Computed values

At the r2SCAN meta-GGA level, LaRhAuAl2 in P4/nmm shows a D(EF) of 0.50 per eV per atom.
At the HSE06 hybrid DFT level, BaBi2Te4 in Cmcm shows a calculated band gap of 0.9 eV.
At the r2SCAN meta-GGA level, Fe2Pd3Au3 in Pmmm shows a nearest-neighbour bond length d(Fe–Pd) of 2.73 Å, a nearest-neighbour bond length d(Pd–Au) of 2.76 Å and a minimum Au–Au interatomic distance of 2.80 Å.
According to r2SCAN meta-GGA, ordered Ta0.5Nb0.5 in Cmmm has a hyperbolic window width of 0.00 eV and an average interband ε₂ between 800 and 2500 nm of 9.1.
At the r2SCAN meta-GGA level, AuRhSe4 in P2/m shows a formation energy from the elements of -0.3 eV atom⁻¹.
At the r2SCAN meta-GGA level, Hf2Au6Zn in C2/m shows a D(EF) of 0.33 per eV per atom.
According to r2SCAN+rVV10, NaTlRuBr6 in C2 has a magnitude of the Ru spin magnetic moment with spin-orbit coupling of 1.33 Bohr magnetons.
According to r2SCAN meta-GGA, Rh2Pt5 in C2/m has a total magnetic moment per atom of 0.6 μB per atom.